Calculated properties

Calculations on a Hf atom (in C14H20HfO; bonded to O, H and 7 C, and to Mo of the surface) of reacted Hf(MeCp)2Me(OMe) (rearranged) on pristine molybdenum (110) substrate (adsorbate coverage of 0.65 per nm²) with PBEsol ΔSCF on r²SCAN+rVV10 geometries (remark: not checked against measurements; other products may be lower; less sure for a transition metal in a compound) yield a core-level Hf 4f7/2 binding-energy shift (relative to Hf bonded to O and 11 C in gaseous Hf(MeCp)2Me(OMe), after adding the adsorbate-free surface's work function) of -0.73 eV.

With r²SCAN molecular dynamics, we obtain for the recoil ejection of AlF from the surface of amorphous Al$_2$O$_3$ bearing F, in a rearranged configuration (one run with AlF recoiling as a unit at an initial 18.28 eV along the outward normal, bound to the surface by 3 Al–O bonds, its Al starting 1.40 Å below the uppermost atom, 1.11 nm² supercell at 0 K) (remark: a learned potential made the glass) a potential energy gain after 62.06 fs of 12.12 eV and a potential energy gain after 76.72 fs of 12.61 eV.

Calculations on an In atom (neighbours O at 2.13, 2.13, 2.16, 2.20 and 2.31 Å; H at 2.02 Å; nearest metal Ga at 3.02 Å; 2.02 Å from the defect) at an O vacancy holding one H (charge -1; as H on metal; the missing O was bonded to 4 In; nearest metals In at 2.2 Å, In at 2.3 Å, In at 2.5 Å, In at 2.6 Å and Ga at 3.5 Å) in amorphous In-Ga-Zn oxide (In:Ga:Zn = 3:1:1) with DFT (r2SCAN) (remark: such values missed their lab check, which had only other elements; a learned potential made the glass; it may ionize in a larger cell; metals trap two of the electrons, and in HSE06 such forms are almost never as stable as charge +1) yield a ¹¹⁵In C_Q of 154 MHz and an EFG tensor asymmetry of 0.26.

Calculations on an O atom (bonded to 2 Ga and 1 Zn; 2.67 Å from the defect) at an O vacancy (charge 0; the missing O was bonded to 2 Ga and 1 Zn; nearest metals Ga at 1.6 Å, Ga at 1.6 Å, Zn at 2.3 Å, Ga at 2.9 Å and Ga at 3.2 Å) in amorphous ternary oxide containing gallium and zinc in a mole ratio of 5 to 1 with DFT (r2SCAN) (remark: such values missed their lab check; a learned potential made the glass) yield a NQCC C_Q for ¹⁷O of 5.71 MHz and an EFG tensor asymmetry of 0.49.

Calculations on an O atom (bonded to 3 Ga; 3.43 Å from the defect) at interstitial H (charge +1; as a hydroxyl; nearest metals Ga at 2.4 Å, Ga at 2.4 Å, Ga at 2.8 Å, Zn at 3.0 Å and Ga at 3.1 Å) in a-InGaZnO (In:Ga:Zn = 1:4:1) with DFT (r2SCAN) (remark: such values missed their lab check; a learned potential made the glass) yield a NQCC C_Q for ¹⁷O of 6.17 MHz and an EFG tensor asymmetry of 0.17.

With r²SCAN+rVV10, we obtain for the band of the Si-Cl stretch of Cl bonded to Si (2 modes per cell) at the reacting site after the step SiH2Cl2(g) → SiH2Cl* + Cl* (at two bonded surface atoms (bare Si and bare Ge)) on otherwise H-covered Si(110) (1.3 nm² cell) (remark: not checked against measurements; the product may have lower forms) an IR intensity per cell with the field normal to the surface of 31 km/mol.

With ωB97M-V/C-PCM//B3LYP-D4, we obtain for the Si–Si oxidation reaction between the ClO⁻ anion and the SiH(SiH$_3$)(OH)–SiH$_3$ molecular cluster model of silicon in water (concerted oxidation with 3 additional explicit waters, etchant concentration 1 mol L⁻¹) (remark: this method missed its lab check; only the oxidant's O transfer was searched, and its Cl transfer may be much faster) a Δ‡G at 25 °C (greatest increase from the reactants or any preceding local minimum) of 35.8 kJ mol⁻¹ and a log10 of the Eyring rate constant per bond (s⁻¹) at 25 °C and 1 M etchant of 6.5.

With r²SCAN ΔSCF, we obtain for a defect pair of a substitutional yttrium impurity at the germanium site and a hydrogen interstitial in quartz-type GeO$_2$ (charge 0, atom: Y with 4 O at 2.07 to 2.30 Å, part of the defect) (remark: such values missed their lab check, which had only other elements) an Y 3d core-level binding energy shift relative to substitutional Y on the Ge site in charge state -1 of 1.24 eV, an initial-state component of the Y 3d XPS chemical shift, referenced to yttrium substituting for germanium in the -1 charge state of 1.23 eV and a final-state screening term in ΔE$_B$(Y 3d) relative to Y_Ge(q = -1) of 0.01 eV.

Calculations on Zn$_2$SnO$_4$ (P$_{4122}$) with substitutional Ti_Zn on 3.12% of Zn sites, 7.7×10²⁰ /cm³ (neutral dopant in a periodic supercell, site coordinated by 6 O, undoped r2SCAN lattice parameters, without SOC) with TASK on r²SCAN geometries (remark: the same calculation in HSE06 missed its lab check) yield a Moss–Burstein shift from rigid-band filling of the pure host to the same electron concentration of 0.881 eV, an optical effective mass of the undoped host in the rigid-band approximation at the same electron concentration of 0.416 m_0 and an unscreened plasma frequency ħω_p (rigid-band model of the undoped host, same electron density) of 1.60 eV.

With binary-encounter-Bethe (BEB) theory on G0W0 levels//ωB97X-D3(BJ), we obtain for gaseous SeS2 (name: selenium disulfide) (remark: not checked against measurements; spin-contaminated) an ionization rate constant K$_{iz}$ for Maxwellian electrons at T$_e$ = 2 eV of 5.6e-16 m³/s, an ionization rate constant K$_{iz}$ for Maxwellian electrons at T$_e$ = 3 eV of 4e-15 m³/s, an ionization rate constant K$_{iz}$ for Maxwellian electrons at T$_e$ = 5 eV of 2.3e-14 m³/s and an ionization rate constant K$_{iz}$ for Maxwellian electrons at T$_e$ = 10 eV of 1e-13 m³/s.

Calculations on a Ga atom (bonded to 5 O; 3.41 Å from the defect) at an O vacancy (charge 0; the missing O was bonded to 3 Ga; nearest metals Ga at 1.4 Å, Ga at 1.7 Å, Ga at 2.8 Å, Ga at 3.1 Å and Ga at 3.3 Å) in amorphous ternary oxide containing indium and gallium in a mole ratio of 1 to 5 with LAK on r²SCAN geometries (remark: such values missed their lab check; a learned potential made the glass; includes a lasting rearrangement of the glass) yield a ⁷¹Ga quadrupole coupling constant (C_Q) of -12.7 MHz.

With hybrid DFT (HSE06), we obtain for C substituting for N near the Si$_3$N$_4$/GaN interfaces on both polar faces (3.9 Å deep in GaN, interface 1, Ga-face (0001) GaN/Si$_3$N$_4$) (remark: one site in one model; shallow levels aren't counted) an energetically favoured charge state with E$_F$ at the top of the GaN valence band of 0.00 e and a q (E$_F$ at GaN CBM) of -1 e.

With r²SCAN+rVV10, we obtain for the reaction C2H5* + H* → C2H6(g) (recombinative desorption) at two bonded surface atoms (Ga-C2H5 and P-H) on otherwise clean GaP(110) surface (1.25 nm² surface cell) an outward dipole moment of the cell at the transition state relative to the unreacted surface of 0.03 e Å and a Δμ$_z$ per cell (z outward, surface after the step minus surface before, any gaseous product removed) of -0.13 e Å.

Calculations on S trapped at a vacancy in Ti (space group P63/mmc) with DFT (r2SCAN) (remark: not checked against measurements) yield a log₁₀ c$_v$ for 50% S trapping at 100 °C (c$_v$ in vacancies per host atom) of -21.0, a log₁₀ c$_v$ for 50% S trapping at 400 °C (c$_v$ in vacancies per host atom) of -12.2 and a log₁₀ c$_v$ for 50% S trapping at 800 °C (c$_v$ in vacancies per host atom) of -8.1.

Calculations on an O atom (bonded to 1 In, 1 Ga and 2 Zn; 3.29 Å from the defect) at an O vacancy (charge +2; the missing O was bonded to 4 Zn; nearest metals Zn at 1.9 Å, Zn at 2.2 Å, Zn at 2.4 Å, Zn at 2.7 Å and Zn at 2.9 Å) in a-InGaZnO (In:Ga:Zn = 1:1:2) with DFT (r2SCAN) (remark: such values missed their lab check; a learned potential made the glass) yield a NQCC C_Q for ¹⁷O of 2.52 MHz and an EFG tensor asymmetry of 0.84.

Calculations on gas-phase ligand exchange between TaH$_3$I$_2$ and AlH$_3$ to form TaH$_4$I and AlH$_2$I with collision-limit rate theory on CCSD(T)//ωB97X-D3(BJ) (remark: not checked against measurements; no saddle was found, and the real rate may be far lower; one step's saddle wasn't found in DFT; the pair may be trapped as a complex) yield an upper-bound log₁₀[k$_∞$(100 °C)/(cm³ molec⁻¹ s⁻¹)] of -16.6, an upper-bound log₁₀[k$_∞$(200 °C)/(cm³ molec⁻¹ s⁻¹)] of -14.8, an upper-bound log₁₀[k$_∞$(300 °C)/(cm³ molec⁻¹ s⁻¹)] of -13.7 and an upper-bound log₁₀[k$_∞$(400 °C)/(cm³ molec⁻¹ s⁻¹)] of -12.8.

With DFT (r2SCAN), we obtain for the 18 O atoms (those within 4 Å of the defect) at an O vacancy holding two H (charge 0; as two H on metals; the missing O was bonded to 2 Ga and 1 Zn; nearest metals Ga at 1.8 Å, Zn at 2.0 Å, Zn at 3.0 Å, Zn at 3.1 Å and Ga at 3.2 Å) in amorphous ternary oxide containing gallium and zinc in a mole ratio of 1 to 1 (remark: not checked against measurements; a learned potential made the glass; includes a lasting rearrangement of the glass) a mean O 1s binding energy shift in the initial-state approximation, relative to the same atoms without the defect of 0.03 eV.

With PBE0-D3(BJ)/SMD//B3LYP-D4 with no outer waters, we obtain for the aqueous conversion of [Ca(NO3)(OH)(H2O)5] (distorted pentagonal bipyramidal, singlet, ligand bound by 1 O) to [Ca(NO3)(OH)(H2O)4] (capped trigonal prismatic, singlet, ligand bound by 2 O) (balanced by liquid water; ligand, in any protonation state: nitrate) (remark: not checked against measurements) a standard free energy change ΔG° at 25 °C of 0.0 kJ mol⁻¹.

With TASK on r²SCAN+rVV10 geometries, we obtain for a shorted capacitor of wurtzite AlN (0001) between Ru(0001) electrodes (8 cation planes thick, hcp Ru strained to fit the film, abrupt single-domain model, with 1/3 N removed for each outermost cation at its top interface, polarized away from the top interface) (remark: not checked against measurements; sensitive to the k-mesh in the reference capacitor) an electron barrier shift ΔΦ$_e$ at the upper interface (nonstoichiometric minus stoichiometric) of -0.74 eV.

Calculations on gaseous Mo(NtBu)2(OH)2 (name: bis(tert-butylimido)dihydroxomolybdenum) with binary-encounter-Bethe (BEB) theory on G0W0 levels//ωB97X-D3(BJ) (remark: not checked against measurements) yield an ionization rate constant K$_{iz}$ for Maxwellian electrons at T$_e$ = 2 eV of 8.7e-16 m³/s, an ionization rate constant K$_{iz}$ for Maxwellian electrons at T$_e$ = 3 eV of 7.1e-15 m³/s, an ionization rate constant K$_{iz}$ for Maxwellian electrons at T$_e$ = 5 eV of 4.7e-14 m³/s and an ionization rate constant K$_{iz}$ for Maxwellian electrons at T$_e$ = 10 eV of 2.5e-13 m³/s.

Calculations on the pre-reactive complex for gas-phase ligand exchange between PtF$_6$ and Ga(CH$_3$)$_3$ to form Pt(CH$_3$)F$_5$ and Ga(CH$_3$)$_2$F (S = 1) with ωB97M-V//ωB97X-D3(BJ) (remark: not checked against measurements; strong spin-orbit coupling is left out) yield a ΔH(298 K) relative to separated reactants of -332.2 kJ mol⁻¹.

Calculations on the ligand transfer F* + Al(CH3)3 → CH3* + AlF(CH3)2, which hands CH3 to a top Hf atom (originally bonded to 5 F and 3 O; already with 2 CH3 in place of as many F) on fluorinated (-111) facet of m-HfO$_2$ carrying 18.3 F per square nanometre (surface unit cell of 1.31 nm²) with ωB97M-V//r²SCAN+rVV10 (remark: not checked against measurements; a surface atom is also pulled from its site; the starting surface has a lower form; the surface is metastable, as it has a lower form) yield a reaction energy from the separated reactants to the separated products of 1.00 eV, a reaction energy before product desorption, relative to the separated reactants of -1.23 eV and an energy change on desorption of the gaseous product of 2.23 eV.

With HISS, we obtain for near-interfacial C-site Si in the SiO$_2$/4H-SiC(1-100) system (mixed O/Si coordination (1 O, 3 Si), 0.2 Å inside a-SiO$_2$ from interface 2) (remark: one site in one model; one charge is only metastable; the same calculation in HSE06 missed its lab check) a 0/-1 trap level above the valence band edge of 4H-SiC of 4.07 eV and a -1/-2 trap level above the valence band edge of 4H-SiC of 4.52 eV.

With r²SCAN on r²SCAN+rVV10 geometries, we obtain for an N atom (in C6H18N3Si; bonded to 2 C and Si) of reacted SiH(NMe2)3 (split into C6H18N3Si (on Pt) and H (on Pt)) on pristine platinum (111) substrate (adsorbate coverage of 0.94 per nm²) (remark: other products may be lower; the hole is probably overscreened in this small cell) a Bader charge on core-ionised N, counting the hole's positive charge of -1.32 e and an increase in the adsorbate's Bader electron population with the core hole (an overestimate of the charge transfer) of 0.65.

With hybrid DFT (HSE06), we obtain for a substitutional scandium impurity at the arsenic site in monoclinic As$_2$Te$_3$ (4i Wyckoff site, 6 Te neighbours, mean distance 2.87 Å) (remark: this charge state isn't settled) a minimum Sc–Te interatomic distance in charge state 0 of 2.86 Å and an off-centre displacement of the Sc atom at charge 0 of 0.12 Å.

With binary-encounter-Bethe (BEB) theory on G0W0 levels//ωB97X-D3(BJ), we obtain for gaseous Rh(SiH3)(CO) (name: carbonyl(silyl)rhodium) (remark: not checked against measurements) a peak value of the total electron ionisation cross-section Q$_{ion}$ of 14.9 Å² and an electron energy at the peak of the ionisation cross section of 72 eV.

With B3LYP-D4/C-PCM, we obtain for the second transition state in the aqueous cleavage of the Si-O bond of Si(CH2CH2CF3)(OH)2-OSiH3 (a cluster model of a low-k film or a silane's monolayer) by water (3 further explicit waters, in pure water, associative path; at this point: Si-O breaks and H transfer) an interatomic distance r(Si-O) for the bond to the departing group of 1.901 Å and an imaginary-mode frequency ν$_i$ (magnitude) of 290 cm⁻¹.

Calculations on an O atom (bonded to 3 Ga; 3.12 Å from the defect) at interstitial H (charge +1; as a hydroxyl; nearest metals Ga at 2.5 Å, Ga at 2.7 Å, Ga at 2.7 Å, In at 2.7 Å and Ga at 3.3 Å) in amorphous In-Ga oxide (In:Ga = 1:2) with HSE06 on r²SCAN geometries (remark: such values missed their lab check; a learned potential made the glass) yield a NQCC C_Q for ¹⁷O of 6.69 MHz.

Calculations on Ar trapped at a vacancy of Ti in Ti2AlC (space group P63/mmc) (Ar next to 5 Ti and 7 Al, one Al atom moved from its own site to a site of Ti) with DFT (r2SCAN) (remark: rough, from a coarse k-mesh) yield a V$_{rel}$ of 4.1 Å3.

Calculations on the band of the skeletal bend at C bonded to O, two Ru and W (mixed with the skeletal bend at Ru bonded to C, O and 9 Ru; the 3rd highest in wavenumber of 3 such; one mode per cell) at the reacting site before the step W(CO)5* → W(CO)4* + CO* (earlier: W(CO)6 dissociates at its bond to CO) on pristine Ru(0001) slab (1.0 nm² supercell) with DFT (PBEsol) (remark: not checked against measurements) yield an IR intensity per cell with the field normal to the surface of 1.9 km/mol.

With hybrid DFT (HSE06), we obtain for N-on-O substitutional defect near the amorphous Al$_2$O$_3$/amorphous In$_3$GaZn$_2$O$_8$ heterointerface (distance from interface 1 into the amorphous In$_3$GaZn$_2$O$_8$: 0.1 Å) (remark: one site in one model; the glass itself may hold the carrier; includes a wider rearrangement of the stack; an unsure charge correction; its depth differs with its charge; this method missed its lab check) an E(+4/+3) − E$_V$, with E$_V$ of amorphous In$_3$GaZn$_2$O$_8$ of 1.96 eV, an E(+4/-1) − E$_V$, with E$_V$ of amorphous In$_3$GaZn$_2$O$_8$ of 2.06 eV and an E(+3/-1) − E$_V$, with E$_V$ of amorphous In$_3$GaZn$_2$O$_8$ of 2.08 eV.

Calculations on Rh(acac)(cod) adsorbed on Rh(211) precovered with 7.9 O per nm² (1.78 nm² cell, acac: acetylacetonate, cod: 1,5-cyclooctadiene) with optB88-vdW//rev-vdW-DF2 (remark: the same calculation in rev-vdW-DF2 missed its lab check on clean surfaces; the surface itself rearranges) yield an adsorption energy E$_{ads}$ (negative = bound) of -2.01 eV.